We ran RPBE at r2SCAN's lattice on substitutional silicon on the aluminum site paired with substitutional lanthanum on the aluminum site (Si(Al)–La(Al)) in alpha-aluminum(III) oxide in R-3c, #167 (defect charge -1, C1 point symmetry) and found that its mean distance from Si to 3 O neighbours (for the defect's Si) is 1.714 Å.

We ran r2SCAN on substitutional silicon on the zirconium site paired with substitutional hafnium on the zirconium site (Si(Zr)–Hf(Zr)) in monoclinic zirconium(IV) oxide in P21/c, #14 (defect charge -1, C1 point symmetry) and found that its mean distance from Si to 3 O neighbours (for the defect's Si) is 1.672 Å and its net spin moment is 1 μB.